Calculated properties

- In4BNP4 [R3m], -1.2% uniaxial strain along [0001]: r²SCAN energy relative to the unstrained structure 1.575 meV atom⁻¹, axial stress under uniaxial loading (tensile positive) -1.976 GPa
- yttrium oxide iodide (YOI) [No. 166], +2.4% biaxial strain in the (0001) plane, other dimensions held: SevenNet-l3i5+D3(BJ) (machine-learned potential) energy relative to the unstrained structure 10.22 meV atom⁻¹, average in-plane normal stress (+ tensile, − compressive) 2.756 GPa
- Cd5Zn2Se3Te4 [R3m], +3.38% shear strain between [1-100] and [11-20]: r²SCAN energy relative to the unstrained structure 2.137 meV atom⁻¹, shear stress component 0.661 GPa
- Sn2Te3 [No. 1], +1% biaxial strain in the (001) plane, other dimensions held: PBEsol energy relative to the unstrained structure 1.136 meV atom⁻¹, average in-plane normal stress (+ tensile, − compressive) 0.595 GPa
- double perovskite strontium aluminum niobate, +2.25% biaxial strain in the (111) plane, other dimensions held: r²SCAN+rVV10 energy relative to the unstrained structure 16.28 meV atom⁻¹, average in-plane normal stress (+ tensile, − compressive) 9.412 GPa
- CdGa4As4Se [R3m], +3% uniaxial strain along [11-20]: CHGNet 0.3.0+D3(BJ) (machine-learned potential) energy relative to the unstrained structure 0.974 meV atom⁻¹, axial stress under uniaxial loading (tensile positive) 0.445 GPa
- NpRh2Ge2 [No. 139], +1% biaxial strain in the (110) plane: CHGNet 0.3.0 (machine-learned potential) energy relative to the unstrained structure 1.553 meV atom⁻¹, average in-plane normal stress (+ tensile, − compressive) 1.367 GPa
- Y3ZrRh4 [No. 123], -1% biaxial strain in the (001) plane: PET-OMAD-S (machine-learned potential) energy relative to the unstrained structure 1.764 meV atom⁻¹, average in-plane normal stress (+ tensile, − compressive) -1.524 GPa
- Ga4NP2As [No. 8], -3% uniaxial strain along [001]: PET-OMat-S (machine-learned potential) energy relative to the unstrained structure 7.426 meV atom⁻¹, axial stress under uniaxial loading (tensile positive) -4.097 GPa
- dilithium metasilicate (Li2SiO3) [No. 36], +1.2% uniaxial strain along [010]: AM05 energy relative to the unstrained structure 0.446 meV atom⁻¹, axial stress under uniaxial loading (tensile positive) 1.167 GPa
- YLu2TaO7 [No. 63], +0.75% biaxial strain in the (001) plane: SevenNet-0 (machine-learned potential) energy relative to the unstrained structure 1.279 meV atom⁻¹, average in-plane normal stress (+ tensile, − compressive) 2.080 GPa
- VNiAs [No. 62], +3% uniaxial strain along [100], other dimensions held: PET-MAD-S 1.6 (machine-learned potential) energy relative to the unstrained structure 8.121 meV atom⁻¹, axial stress under uniaxial loading (tensile positive) 6.693 GPa
- Sr2Cu2O5 [No. 55], -3% uniaxial strain along [001], other dimensions held: r²SCAN (remark: doubtful) energy relative to the unstrained structure 8.218 meV atom⁻¹
- Sc4NiPt3Cu4Sn4 [No. 215], +2% biaxial strain in the (001) plane: r²SCAN (remark: doubtful) energy relative to the unstrained structure 1.214 meV atom⁻¹
- Y4CdAuZn2 [No. 25], +2.25% biaxial strain in the (100) plane: SevenNet-0 (machine-learned potential) energy relative to the unstrained structure 5.503 meV atom⁻¹, average in-plane normal stress (+ tensile, − compressive) 1.621 GPa
- K4Cd4As2BiSb [No. 107], -2.4% biaxial strain in the (110) plane: PET-OMat-S (machine-learned potential) energy relative to the unstrained structure 5.383 meV atom⁻¹, average in-plane normal stress (+ tensile, − compressive) -1.202 GPa
- C2Cl4N3P [No. 63], -0.75% biaxial strain in the (010) plane: r²SCAN+D4 energy relative to the unstrained structure 0.133 meV atom⁻¹, average in-plane normal stress (+ tensile, − compressive) -0.168 GPa
- Ca2Co2SiN [No. 71], -1.5% biaxial strain in the (010) plane: MACE-MPA-0 (machine-learned potential) energy relative to the unstrained structure 3.220 meV atom⁻¹, average in-plane normal stress (+ tensile, − compressive) -2.172 GPa
- GaBP2 [P3m1], +0.8% biaxial strain in the (11-20) plane: r²SCAN energy relative to the unstrained structure 1.844 meV atom⁻¹, average in-plane normal stress (+ tensile, − compressive) 2.338 GPa
- Pt3CuNiAl3 [No. 107], +2% biaxial strain in the (100) plane, other dimensions held: EAM (force field) energy relative to the unstrained structure 11.24 meV atom⁻¹, average in-plane normal stress (+ tensile, − compressive) 5.731 GPa
- Ni4Pt4Cu [No. 139], +3% biaxial strain in the (110) plane: EAM (force field) energy relative to the unstrained structure 8.946 meV atom⁻¹, average in-plane normal stress (+ tensile, − compressive) 3.613 GPa
- Y3ScO6 [No. 148], +1.5% uniaxial strain along [0001]: MACE-MPA-0 (machine-learned potential) energy relative to the unstrained structure 1.216 meV atom⁻¹, axial stress under uniaxial loading (tensile positive) 1.822 GPa
- Zr5TaGe4 [P4/m], -1% biaxial strain in the (001) plane: PBEsol energy relative to the unstrained structure 3.272 meV atom⁻¹, average in-plane normal stress (+ tensile, − compressive) -2.761 GPa
- ramsdellite TiO2 [Pnma], +2% biaxial strain in the (100) plane: r²SCAN energy relative to the unstrained structure 6.757 meV atom⁻¹, average in-plane normal stress (+ tensile, − compressive) 4.646 GPa
- MgLaNi2Ga2 [No. 164], +1.6% biaxial strain in the (0001) plane: SevenNet-l3i5 (machine-learned potential) energy relative to the unstrained structure 4.624 meV atom⁻¹, average in-plane normal stress (+ tensile, − compressive) 2.542 GPa
- ordered Mg0.25Hg0.75S [No. 160], +3% biaxial strain in the (11-20) plane: PBEsol energy relative to the unstrained structure 11.54 meV atom⁻¹, average in-plane normal stress (+ tensile, − compressive) 2.548 GPa
- WTiSn2Se8 [No. 12], +0.5% biaxial strain in the (001) plane: MACE-MPA-0 (machine-learned potential) energy relative to the unstrained structure 0.222 meV atom⁻¹, average in-plane normal stress (+ tensile, − compressive) 0.272 GPa
- β-CuCNS [R3m], -1% biaxial strain in the (10-10) plane: PET-OMat-S (machine-learned potential) energy relative to the unstrained structure 1.384 meV atom⁻¹, average in-plane normal stress (+ tensile, − compressive) -1.321 GPa
- Sr7In3O2 [No. 65], -2% uniaxial strain along [100]: MACE-MPA-0 (machine-learned potential) energy relative to the unstrained structure 1.648 meV atom⁻¹, axial stress under uniaxial loading (tensile positive) -0.917 GPa
- rhombohedral BiAlO3 [No. 161], -1.2% uniaxial strain along [11-20]: PET-MAD-S 1.6 (machine-learned potential) energy relative to the unstrained structure 1.266 meV atom⁻¹, axial stress under uniaxial loading (tensile positive) -2.916 GPa
- Ga5Al3P8 [Amm2], -2% uniaxial strain along [001]: PBEsol energy relative to the unstrained structure 2.339 meV atom⁻¹, axial stress under uniaxial loading (tensile positive) -1.757 GPa
- YSc2In2N5 [R3m], +0.5% uniaxial strain along [0001]: MACE-MPA-0 (machine-learned potential) energy relative to the unstrained structure 0.311 meV atom⁻¹, axial stress under uniaxial loading (tensile positive) 1.550 GPa